Computed values

ωB97M-V//ωB97X-D3(BJ) predicts that the gas-phase dissociative electron attachment e⁻ + YCl2(OiPr) → YCl(OiPr) + Cl⁻ (remark: not checked against measurements) has a thermochemical threshold E_th(0 K) of 1.78 eV.